With optB88-vdW//rev-vdW-DF2, we obtain for CH3NH(a) → CH3N(a) + H(a) on the Al-terminated (110) face of Al3Ti (remark: the same calculation in rev-vdW-DF2 missed its lab check) a transition-state energy relative to the adsorbed reactant of 0.87 eV.
With RPBE//rev-vdW-DF2, we obtain for AlClI2(a) → AlClI(a) + I(a) on the Al-terminated (110) face of Al3Ta a transition-state energy relative to the adsorbed reactant of 0.30 eV and a transition-state energy referenced to the vapor-phase reactant of -1.25 eV.
Calculations on the reaction Ni(dmap)* → Ni(CH3N(CH3)CH2C(CH3)O)* + H* on Ni(111) (dmap: 1-dimethylamino-2-propoxide) with RPBE//rev-vdW-DF2 yield a transition-state energy relative to the adsorbed reactant of 0.99 eV.
With optB88-vdW//rev-vdW-DF2, we obtain for the loss of one H atom from adsorbed CH3CHOH to the W(110) surface, leaving CH2CHOH* and H* (remark: the same calculation in rev-vdW-DF2 missed its lab check) a transition-state energy relative to the adsorbed reactant of 0.47 eV.
With optB88-vdW//rev-vdW-DF2, we obtain for SiFI3(a) → SiI3(a) + F(a) on the Si-terminated (10-12) face of NbSi2 (remark: the same calculation in rev-vdW-DF2 missed its lab check; the path may rise further; only an estimate, as no saddle converged) a transition-state energy relative to the adsorbed reactant of 0.31 eV and a transition-state energy referenced to the vapor-phase reactant of -0.51 eV.
With r²SCAN+rVV10//rev-vdW-DF2, we obtain for the reaction Ir(PF3)* → Ir* + PF3* on Ir(111) (remark: the same calculation in rev-vdW-DF2 missed its lab check) a transition-state energy relative to the adsorbed reactant of 0.53 eV.
With RPBE//rev-vdW-DF2, we obtain for CCN* → CN* + C* on the Al-terminated θ-CuAl2 (001) surface (remark: the surface itself rearranges) a transition-state energy relative to the adsorbed reactant of 2.12 eV.
Calculations on the reaction NiCp(NO)* → Ni(cyclo[CCHCHCHCH])(NO)* + H* on Si-terminated NiSi2(111) with r²SCAN+rVV10//rev-vdW-DF2 (remark: the same calculation in rev-vdW-DF2 missed its lab check; the barrier may be too low, as DFT didn't follow the whole path) yield a transition-state energy relative to the adsorbed reactant of 1.39 eV and a transition-state energy referenced to the vapor-phase reactant of -0.44 eV.
Calculations on Al–Cl bond scission of AlCl* to Al* + Cl* over Ru(0001) with r²SCAN+rVV10//rev-vdW-DF2 (remark: the same calculation in rev-vdW-DF2 missed its lab check) yield a transition-state energy relative to the adsorbed reactant of 0.60 eV and a transition-state energy referenced to the vapor-phase reactant of -2.97 eV.
Calculations on the reaction EtCpH* → (EtCp)* + H* on Ni-terminated δ-Ni2Si(100) (axes b < a < c) (EtCpH: 1-ethylcyclopentadiene) with RPBE//rev-vdW-DF2 yield a transition-state energy relative to the adsorbed reactant of 0.85 eV and a transition-state energy referenced to the vapor-phase reactant of 0.10 eV.
Calculations on NO* dissociation into N* + O* over Si-terminated PtSi(011) (axis order b < a < c) with optB88-vdW//rev-vdW-DF2 (remark: the same calculation in rev-vdW-DF2 missed its lab check) yield a transition-state energy relative to the adsorbed reactant of 0.38 eV.
Calculations on the reaction HCOOH* → HCO* + OH* on Rh(111) with rev-vdW-DF2 (remark: this method missed its lab check) yield a transition-state energy relative to the adsorbed reactant of 0.52 eV and a transition-state energy referenced to the vapor-phase reactant of -0.22 eV.
With optB88-vdW//rev-vdW-DF2, we obtain for TaH3(a) → TaH2(a) + H(a) on the Si-terminated (10-12) face of TaSi2 (remark: the same calculation in rev-vdW-DF2 missed its lab check; the surface itself rearranges) a transition-state energy relative to the adsorbed reactant of 0.43 eV.
Calculations on the reaction Al(C2H5)I* → AlI* + C2H5* on Al-terminated γ-TiAl(110) with optB88-vdW//rev-vdW-DF2 (remark: the same calculation in rev-vdW-DF2 missed its lab check) yield a transition-state energy relative to the adsorbed reactant of 0.38 eV.
With r²SCAN+rVV10//rev-vdW-DF2, we obtain for *Hf(NH3)Br4 → *Hf(NH3)Br3 + *Br on the Hf/N-terminated HfN(100) facet (remark: the same calculation in rev-vdW-DF2 missed its lab check; the program warned about an electronic state) a transition-state energy relative to the adsorbed reactant of 0.74 eV.
With rev-vdW-DF2, we obtain for the reaction Al(CH3CH(CH2)CH3)(acac)* → Al(acac)* + CH3CH(CH2)CH3* on Al-terminated RuAl(100) (acac: acetylacetonate) (remark: this method missed its lab check) a transition-state energy relative to the adsorbed reactant of 1.03 eV.